DFT results

formula & space group & case & functional & result \\
\hline
tetragonal NbO6Sr2Ti & P4/mmm & As_O (next to 2 Ti), with 16.7% arsenic & DFT-PBEsol & density of electronic states g(E) within roughly 0.4 eV on either side of the Fermi level 0.083 states/eV per atom \\
cubic KNaNbO6Ta & F-43m & - & DFT-r2SCAN & E_f -2.9 eV/atom \\
tetragonal I2Li4PbSe2 & P4/mmm & S_I (8-fold site), with 12.5% sulfur & DFT-PBE & a 4.696 Å; lattice parameter c 11.12 Å; mean distance between the dopant and its 8 nearest neighbours 2.598 Å; change in cell volume per atom -4.192 % \\
trigonal ordered W0.5Mo0.5N & P3m1 & (11-20)-oriented surface, 7.4 Å slab & DFT-PBE & E_vac − EF 4.2 eV \\